First-principles data

- GaAs, slab cut parallel to the (110) plane, about 10 Å thick: DFT (PBEsol) unit-cell edge length a 4.023 Å, cell parameter along the b axis 5.690 Å, average nearest-neighbor distance 2.443 Å, vertical height h between the lowest and highest atoms 8.444 Å